Calculated properties

Within rev-vdW-DF2, an isolated sheet of MgPbO<sub>2</sub> (P4mm) (4-layer stack) (remark: doubtful) is found to have an orientationally averaged effective hole mass (harmonic average) of 1.714 m₀.
The (110) surface of CuSn4 (Ccce) (11.1 Å film) was studied in PET-OMat-S (machine-learned potential), where its specific surface energy equals 0.41 J/m².
Sr<sub>2</sub>HfTiO<sub>6</sub> (I4/m) was studied in PBEsol, where its ΔH<sub>f</sub> equals -3.33 eV/atom.
Within PBEsol, the (11-20) surface of ordered Cd<sub>0.2</sub>Zn<sub>0.8</sub>S (R3m) (d<sub>slab</sub> = 7.7 Å) is found to have a valence band maximum below the vacuum level of 6.12 eV.
SnSi (I-4m2) was studied in PBE, where its electronic DOS in a window of about ±0.4 eV centered on the Fermi energy equals 0.405 states/eV per atom and its ΔH<sub>mix</sub> from the I41/amd end members Sn and Si equals 193.2 meV/atom.
Within r²SCAN, the (101) surface of Sc<sub>2</sub>BiO<sub>4</sub>Br (P4/mmm) (d<sub>slab</sub> = 10.8 Å) (remark: doubtful: it includes the strain energy of another functional's geometry) is found to have a specific surface energy of 0.53 J/m².
Within r²SCAN+rVV10, the (110) surface of anatase TiO<sub>2</sub> (d<sub>slab</sub> = 6.6 Å) is found to have an EA of 4.12 eV. As measured, TiO2 (anatase, I41/amd) has an electron affinity of 3.9 eV.
Within PBEsol, the (001) surface of Mo4GaS8 (F-43m) (14.5 Å film) is found to have a ⟨d<sub>NN</sub>⟩ of 2.309 angstrom, a height difference between the highest and lowest nuclei in the film of 12.33 angstrom and a minimum nearest-neighbour distance of 2.266 angstrom.
Within PBE, In<sub>3</sub>Ga<sub>4</sub>AlP<sub>8</sub> (Pm) is found to have an a-axis lattice constant of 6.961 angstrom, a cell length b of 4.008 angstrom and a unit-cell edge length c of 13.30 angstrom.
The (110) surface of Co<sub>2</sub>Cu<sub>2</sub>Al (Imm2) (d<sub>slab</sub> = 6.2 Å) was studied in LDA (remark: doubtful: it includes the strain energy of another functional's geometry), where its specific surface energy equals 2.24 J/m².
Within rSCAN, SnHfSiO<sub>6</sub> (P2) (remark: doubtful: it includes the strain energy of another functional's geometry) is found to have a ΔH<sub>f</sub> of -2.67 eV/atom.
Within PBE, a neutral Si-on-Ge antisite defect (Si<sub>Ge</sub>) (site 1 of 4) in ordered Ge<sub>0.4</sub>Si<sub>0.6</sub> (R3m) (periodic cell with 40 atoms) is found to have an average nearest-neighbor outward relaxation at the defect site of -0.039 angstrom and a displacement d<sub>max</sub> of the most displaced host atom of 0.047 angstrom.
Within PBEsol, the (001) surface of TiTaSi<sub>4</sub> (P2/c) (d<sub>slab</sub> = 4.1 Å) is found to have a specific surface energy of 2.49 J/m².
Ge substituting for Bi in demicheleite-(Cl) (BiSCl) (Pnma) (1 in 8) was studied in PBE+D3(BJ), where its a-axis lattice constant equals 7.794 angstrom, its cell length b equals 3.964 angstrom, its unit-cell edge length c equals 9.731 angstrom, its ⟨d<sub>NN</sub>⟩ (dopant site, 5-fold coordination) equals 2.675 angstrom and its lattice volume change on a per-atom basis equals -0.778 %.
Within RPBE, a neutral missing Zr atom (v<sub>Zr</sub>) in ZrPtSi (Pnma) (pure-element reservoirs, 24-atom supercell) (remark: doubtful: it includes the strain energy of another functional's geometry) is found to have an E<sub>form</sub> of 3.56 eV.
Within PET-OMat-S+D3(BJ) (machine-learned potential), In4SSb4SeTe10 (P1) is found to have a V/N of 29.7 Å^3/atom.
ordered Sb<sub>2</sub>Se<sub>2.5</sub>S<sub>0.5</sub> (Cm) was studied in PBE+D3(BJ), where its enthalpy of mixing ΔH<sub>mix</sub> from the R-3m end members Sb<sub>2</sub>S<sub>3</sub> and Sb<sub>2</sub>Se<sub>3</sub> equals 5.778 meV/atom.
Within PBEsol, the (100) surface of CoPtSi<sub>2</sub> (Pmn2<sub>1</sub>) (d<sub>slab</sub> = 5.1 Å) is found to have a specific surface energy of 2.12 J/m².
Si3C2Sn (P3m1) was studied in PBE, where its elastic constant C<sub>33</sub> equals 281.1 GPa and its elastic constant C<sub>44</sub> equals 45.00 GPa.
The (001) surface of GeSiO4 (P21/c) (7.1 Å film) was studied in SCAN, where its EA equals 4.03 eV.
Within PBEsol, a neutral missing Cd atom (v<sub>Cd</sub>) in wurtzite CdSe (P6<sub>3</sub>mc) (periodic cell with 36 atoms) (remark: doubtful) is found to have a total spin moment per cell of 0.488 μ_B and a highest spin magnetic moment among all atomic sites of 0.055 μ_B.
Within r²SCAN, W<sub>2</sub>MoGeSi<sub>5</sub> (Cm) is found to have an a-axis lattice constant of 7.870 angstrom, a cell length b of 4.565 angstrom and a unit-cell edge length c of 7.898 angstrom.
Within PBE, the (001) surface of α-NaHg (d<sub>slab</sub> = 8.0 Å) is found to have a workfunction of 2.95 eV.
Within LDA, HfZrS<sub>2</sub>Se<sub>2</sub> (P3m1) (ε<sub>biaxial</sub> = +2.4%, strain plane (0001)) is found to have a calculated maximum bandgap in the neighbourhood of the Fermi energy of 0.461 eV and a calculated electronic gap between occupied and empty levels of 0.461 eV.
BaSr4Ta2Nb2O15 (P3m1) was studied in PBE (remark: doubtful: it includes the strain energy of another functional's geometry), where its ΔH<sub>f</sub> equals -2.94 eV/atom.
TiTaSi<sub>2</sub> (Immm) (biaxially strained by +1% in the ordered crystal's own (010) plane) was studied in PBEsol, where its electronic DOS in a window of about ±0.4 eV centered on the Fermi energy equals 0.515 states/eV per atom.
Within RPBE, the (001) surface of anti-rutile Ti<sub>2</sub>N (d<sub>slab</sub> = 6.1 Å) is found to have a specific surface energy of 2.55 J/m².
Within rev-vdW-DF2, an isolated sheet of CdI2-type MgCl<sub>2</sub> (3-layer stack) is found to have an orientationally averaged effective hole mass (harmonic average) of 5.150 m₀.
Within PBEsol, ordered Mg<sub>0.2</sub>Cd<sub>0.8</sub>Se (I-4m2) is found to have a ΔH<sub>f</sub> of -0.69 eV/atom.
Within r²SCAN, an isolated sheet of SiS<sub>2</sub> is found to have an EA of 3.03 eV.
The (0001) surface of ilmenite-type LiTaO<sub>3</sub> (d<sub>slab</sub> = 19.3 Å) was studied in PBE, where its valence band maximum below the vacuum level equals 6.75 eV.
The (10-10) surface of TaN (P-62m) (d<sub>slab</sub> = 12.0 Å) was studied in PBEsol, where its ⟨d<sub>NN</sub>⟩ equals 2.077 angstrom, its height difference between the highest and lowest nuclei in the film equals 10.13 angstrom and its minimum nearest-neighbour distance equals 2.039 angstrom.